Computed values

formula, space group, functional, remark, mixing energy relative to HfZrO₄ and HfTiO₄ in the Pban structure [meV per atom]
Hf2ZrTiO8, P-42m, DFT (r2SCAN), doubtful: it includes the strain energy of another functional's geometry, -8.920